ScInGa2O6 (R3) by MACE-MPA-0 (machine-learned potential) => shear modulus (Hill average) 72.65 GPa, Young's modulus (Hill average) 191.6 GPa, elastic constant C11 295.3 GPa, elastic constant C12 144.6 GPa, elastic constant C13 109.4 GPa, elastic constant C33 273.2 GPa